Simulation summary

* a-InGaZnO (In:Ga:Zn = 1:3:2), Zn atom (bonded to 4 O; 2.54 Å from the defect) at interstitial H (charge -1; as a hydroxyl; nearest metals Ga at 2.4 Å, Zn at 2.5 Å, Zn at 2.5 Å, Zn at 2.7 Å and Ga at 2.7 Å): r²SCAN (remark: such values missed their lab check; a learned potential made the glass; metals trap two of the electrons, and in HSE06 such forms are almost never as stable as charge +1; includes a lasting rearrangement of the glass) ⁶⁷Zn NQCC (C_Q) 23.6 MHz, EFG asymmetry parameter η 0.89
* amorphous SiO2 surface with an OH density of 4.1 nm⁻², reaction O-H* + Ru(dmbd)(CO)3 → O-Ru(CO)3(dmbd·H)* (Ru(dmbd)(CO)3 = tricarbonyl(2,3-dimethylbutadiene)ruthenium) at a full inhibitor layer of (dimethylamino)trimethylsilane (bound by SiMe3(NMe2) + H* → SiC3H9* + C2H7N; 2.8 per nm²), 1.45 nm² of surface per supercell: rev-vdW-DF2//r2SCAN+rVV10 (remark: not checked against measurements; a higher saddle may lie on the way; one patch of a glass that a learned potential made; the slab has a lower form) TS energy relative to separated reactants 3.26 eV, reaction barrier from the adsorbed state 3.77 eV
* the second transition state in the aqueous cleavage of the Si-O bond of SiF3-OB(OH)3⁻ (a cluster model of borosilicate glass) by HF, 3 further explicit waters, etchant at 1 mol/L, associative path; at this point: H transfer: B3LYP-D4/C-PCM Si–O(leaving group) distance 1.675 Å, imaginary frequency (absolute value) 680 cm-1
* gaseous diisopropylzinc (Zn(iPr)2), Zn atom (bonded to 2 C), molecule in vacuo: RPBE ΔSCF on r2SCAN+rVV10 geometries (remark: its lab check passed, but lacked some of these elements) core-level Zn 2p3/2 binding-energy shift (relative to Zn bonded to 2 C in gaseous ZnMe2) -0.46 eV
* interstitial Y atom in amorphous hydrogenated silicon carbonitride, a-SiCN:H, containing 39 at.% H, charge state q = +1, electron chemical potential at midgap, average over the cells' most stable sites: r2SCAN+rVV10 on r2SCAN geometries (remark: not checked against measurements; the glass is a bond-switching model) formation energy with μ_Y = E(bulk Y) -1.10 eV, E_sol (ref. free Y atom) -5.44 eV
* CH3O* → HCHO* + H* on the Si-terminated NbSi2(10-12) surface: rev-vdW-DF2 (remark: this method missed its lab check) E_a from the adsorbed reactant 1.55 eV
* hafnium(IV) oxide (Pca2_1, orthorhombic), carbon incorporated on the oxygen sublattice, charge -1, spin 1/2, on the O site with 4 Hf at a mean 2.18 Å, about C1 symmetry, nucleus: Hf with 6 O at 2.09 to 2.31 Å and 1 C at 2.21 Å, 2.21 Å from the atom with the most spin: HSE (remark: the electron may be partly the host's own) Voronoi spin population of the atom 0.041 electrons, l = 0 projected spin population in the atom's PAW sphere 0.002 electrons, p-projected spin magnetization within the atom's PAW sphere 0.006 electrons, d-orbital spin population in the atom's PAW sphere 0.029 electrons
* clean W(110), reaction Hf(NEtMe)4 → C12H31HfN4* + H* (by C-H scission; Hf(NEtMe)4 = tetrakis(ethylmethylamido)hafnium) at a full inhibitor layer of acetylacetone (enol) (bound by Hacac → C5H7O2* + ½ H2; 2.7 per nm²), less one molecule per cell,, 1.48 nm² of surface per supercell: rev-vdW-DF2//r2SCAN+rVV10 (remark: not checked against measurements; an unconfirmed saddle) TS energy relative to separated reactants -0.23 eV, reaction barrier from the adsorbed state 0.68 eV, TS energy on the inhibited surface relative to that on the uninhibited surface, each at its best site 2.60 eV
* an adlayer of CN on Ir(211), 1.09 nm² cell: optB88-vdW//rev-vdW-DF2 Ē_f per adsorbate (θ = 9.1 nm⁻², zero of energy: CH4(g), NH3(g), H2(g)) 2.35 eV, Ē_f per adsorbate (θ = 11.0 nm⁻², zero of energy: CH4(g), NH3(g), H2(g)) 2.55 eV
* CuAu-I GaAlAs2, oxygen incorporated on the arsenic sublattice, chemically ordered alloy: DD-RSH-CAM nearest-neighbour O–Al distance, charge state +1 1.74 Å, off-center distance of the O dopant, charge state +1 0.67 Å, nearest-neighbour O–Al distance, charge state -1 1.72 Å, off-center distance of the O dopant, charge state -1 1.08 Å
* lone rhenium adatom on suspended monolayer 1H-MoS2 with one oxygen dopant replacing an S atom of the upper face, at its energetically most favourable site: r2SCAN+rVV10 z coordinate relative to the sheet's mid-plane -1.51 Å, net atomic charge of Re from Bader analysis 0.71 e, site-projected moment of Re (Hirshfeld scheme) 0.29 μB, total magnetic moment 1 μB, d_min(Re–S) 2.23 Å, d_min(Re–Mo) 2.24 Å
* gaseous RhF3: PBE0-D3(BJ) μ_D 2.39 D, E(HOMO) -9.05 eV, calculated HOMO/LUMO gap, ΔE(H-L) 3.88 eV, ZPVE 15.4 kJ mol⁻¹, standard molar entropy at 298 K 317 J/(mol K)